## AlN (aluminium nitride) (P6_3mc), ordered alloy with Te substituting for 1 of 8 N atoms, wurtzite, charge-neutral Al8N7Te supercell, space group P3m1, uniaxial tension along [0001], other stress components relaxed
r2SCAN results
remark: the structure may change to another form before the highest stress
strain perpendicular to both the pulling direction and [2-1-10] at 9.4% axial extension: -1.2 %
strain perpendicular to both the pulling direction and [2-1-10] at 10% axial extension: -0.8 %
strain perpendicular to both the pulling direction and [2-1-10] at 12.5% axial extension: -1.1 %
strain perpendicular to both the pulling direction and [2-1-10] at 15% axial extension: -1.3 %
strain perpendicular to both the pulling direction and [2-1-10] at 17.5% axial extension: -1.5 %
strain perpendicular to both the pulling direction and [2-1-10] at 19% axial extension: -1.6 %

## Mo (molybdenum) (Im-3m), ordered alloy with Cu substituting for 1 of 16 Mo atoms, charge-neutral Mo15Cu cell with Pm-3m symmetry, uniaxial tensile loading along [100], all other stress components relaxed to zero
r2SCAN results
transverse strain ε_[010] under an applied tensile strain of 1%: -0.3 %
transverse strain ε_[010] under an applied tensile strain of 2.5%: -0.7 %
transverse strain ε_[010] under an applied tensile strain of 5%: -1.4 %
transverse strain ε_[010] under an applied tensile strain of 7.5%: -2.1 %
transverse strain ε_[010] under an applied tensile strain of 10%: -2.8 %
transverse strain ε_[010] under an applied tensile strain of 11.2%: -3.2 %

## Co (cobalt metal) (P6_3/mmc), under [0001] uniaxial tensile stress
PBEsol results
strain perpendicular to both the pulling direction and [2-1-10] at 1% axial extension: -0.2 %
strain perpendicular to both the pulling direction and [2-1-10] at 2.5% axial extension: -0.5 %
strain perpendicular to both the pulling direction and [2-1-10] at 5% axial extension: -0.9 %
strain perpendicular to both the pulling direction and [2-1-10] at 7.5% axial extension: -1.3 %
strain perpendicular to both the pulling direction and [2-1-10] at 10% axial extension: -1.6 %

## BN (boron nitride) (P6_3/mmc), hexagonal layered structure stretched along [10-10], all other stress components relaxed
r2SCAN+rVV10 results
strain perpendicular to both the pulling direction and [-12-10] at 15% axial extension: -2.2 %
strain perpendicular to both the pulling direction and [-12-10] at 17.5% axial extension: -1.9 %
strain perpendicular to both the pulling direction and [-12-10] at 20% axial extension: -2.2 %
strain perpendicular to both the pulling direction and [-12-10] at 22.5% axial extension: -3.0 %

## TiO2 (titania) (P4_2/mnm), rutile type, tensile loading in the [110] direction, transverse and shear stresses relaxed
r2SCAN results
remark: past the first instability in r2SCAN
transverse strain ε_[001] under an applied tensile strain of 1%: -0.3 %
transverse strain ε_[001] under an applied tensile strain of 2.5%: -0.8 %
transverse strain ε_[001] under an applied tensile strain of 5%: -1.4 %
transverse strain ε_[001] under an applied tensile strain of 7.5%: -1.9 %
transverse strain ε_[001] under an applied tensile strain of 10%: -2.4 %
transverse strain ε_[001] under an applied tensile strain of 12.5%: -2.7 %

## InP (indium(III) phosphide) (P6_3mc), wurtzite, uniaxial tension along [10-10], all other stress components relaxed
r2SCAN results
transverse strain ε_[-12-10] under an applied tensile strain of 1%: -0.4 %
transverse strain ε_[-12-10] under an applied tensile strain of 2.5%: -0.9 %
transverse strain ε_[-12-10] under an applied tensile strain of 5%: -1.6 %
transverse strain ε_[-12-10] under an applied tensile strain of 7.5%: -2.2 %
transverse strain ε_[-12-10] under an applied tensile strain of 10%: -2.8 %
transverse strain ε_[-12-10] under an applied tensile strain of 12.5%: -3.2 %

## Cu (Fm-3m), ordered alloy with Pd on 1 of 16 Cu sites, neutral Cu15Pd cell of symmetry Im-3m, in tension along [110], other stresses relaxed
r2SCAN results
strain perpendicular to both the pulling direction and [001] at 10% axial extension: 2.4 %

## Pd (palladium) (Fm-3m), under [100] uniaxial tensile stress
r2SCAN results
remark: a lower, probably false magnetic state was set aside
transverse strain ε_[010] under an applied tensile strain of 1%: -0.4 %
transverse strain ε_[010] under an applied tensile strain of 2.5%: -1.0 %
transverse strain ε_[010] under an applied tensile strain of 5%: -2.0 %